Simulation summary

We ran transition-state theory on optB88-vdW//r2SCAN+rVV10 on bis(cyclopentadienyl)dimethylhafnium adsorbed on a full inhibitor layer of acetylacetone (enol) (bound by Hacac + OH* → C5H7O2* + H2O; 3.3 per nm²) on amorphous HfO2 with 6.7 OH per 100 Å² of surface (supercell area 1.19 nm², p_gas = 10 Pa) (remark: not checked against measurements; one patch of a glass that a learned potential made; with estimated vibrations) and found that its log10 of the equilibrium fractional coverage by the intact molecule, ignoring reactions (250 °C) is -6.6.

We ran transition-state theory on HSE06-D3(BJ)//r2SCAN+rVV10 on H2 adsorbed on hydroxylated monoclinic ZrO2(-111), with 4.5 bridging OH per nm², carrying the product of O-H* + RuCp2 → O-Ru(C5H5)* + CpH (supercell area 1.33 nm², p_gas = 10 Pa) (remark: not checked against measurements; the precursor's own reaction is doubtful) and found that its log10 of the equilibrium fractional coverage by the intact molecule, ignoring reactions (250 °C) is -8.3.

We ran transition-state theory on optB88-vdW//r2SCAN+rVV10 on HfI4 adsorbed on a full inhibitor layer of acetic acid (bound by AcOH + OH* → C2H3O2* + H2O; 3.4 per nm²) on amorphous SiO2 with 4.1 OH per 100 Å² of surface (supercell area 1.45 nm², p_gas = 10 Pa) (remark: not checked against measurements; one patch of a glass that a learned potential made; the slab has a lower form; with estimated vibrations) and found that its log10 of the equilibrium fractional coverage by the intact molecule, ignoring reactions (250 °C) is -0.2.

We ran transition-state theory on r2SCAN+rVV10 on MoF6 adsorbed on a full inhibitor layer of acetic acid (bound by AcOH → C2H3O2* + ½ H2; 7.4 per nm²) on bare W(110) (1.48 nm² cell, gas at 10 Pa) (remark: not checked against measurements; each molecule is taken to wait as the bound ion; the adsorbed precursor is ionized, so this holds only at about one per cell; with estimated vibrations) and found that its log10 of the equilibrium fractional coverage by the intact molecule, ignoring reactions (400 °C) is -0.1.

When N,N-dimethylaniline adsorbed on Mo (110), bare (supercell area 1.12 nm², p_gas = 10 Pa) is calculated with transition-state theory on r2SCAN+rVV10, the log10 of the equilibrium fractional coverage by the intact molecule, ignoring reactions (250 °C) is 0.0.

We ran transition-state theory on r2SCAN+rVV10 on (ethylcyclopentadienyl)(pyrrolyl)ruthenium adsorbed on a full inhibitor layer of acetic acid (bound by AcOH → C2H3O2* + ½ H2; 7.6 per nm²), less one molecule per cell, on Ru (0001), bare (supercell area 1.57 nm², p_gas = 10 Pa) (remark: not checked against measurements; with estimated vibrations) and found that its log10 of the equilibrium fractional coverage by the intact molecule, ignoring reactions (250 °C) is -8.8.

When bis(ethylbenzene)molybdenum adsorbed on a full inhibitor layer of trimethoxy(propyl)silane (bound by Si(nPr)(OMe)3 → SiC5H13O2* + CH3O*; 1.7 per nm²), less one molecule per cell, on bare TiN(100) (1.78 nm² cell, gas at 10 Pa) is calculated with transition-state theory on r2SCAN+rVV10 (remark: not checked against measurements; its electronic state is in doubt; with estimated vibrations), the log10 of the equilibrium fractional coverage by the intact molecule, ignoring reactions (250 °C) is -5.9.

When RuO4 adsorbed on a full inhibitor layer of 2,2,6,6-tetramethyl-3,5-heptanedione (enol) (bound by Hthd + NH2* → C11H19O2* + NH3; 1.7 per nm²) on non-crystalline Si3N4 with 4.3 surface NH2 and 4.3 surface NH per square nanometer (supercell area 1.16 nm², p_gas = 10 Pa) is calculated with transition-state theory on HSE06-D3(BJ)//r2SCAN+rVV10 (remark: not checked against measurements; its electronic state is in doubt; one patch of a glass that a learned potential made; the slab has a lower form; with estimated vibrations), the log10 of the equilibrium fractional coverage by the intact molecule, ignoring reactions (250 °C) is -8.6.

When tricarbonyl(cycloheptatriene)molybdenum adsorbed on a full inhibitor layer of bis(dimethylamino)dimethylsilane (bound by SiMe2(NMe2)2 + H* → SiC4H12N* + C2H7N; 1.8 per nm²), less one molecule per cell, on amorphous Al2O3 with 7.2 OH per nm² (1.11 nm² cell, gas at 10 Pa) is calculated with transition-state theory on rev-vdW-DF2//r2SCAN+rVV10 (remark: not checked against measurements; one patch of a glass that a learned potential made; the slab has a lower form; with estimated vibrations), the log10 of the equilibrium fractional coverage by the intact molecule, ignoring reactions (250 °C) is -7.1.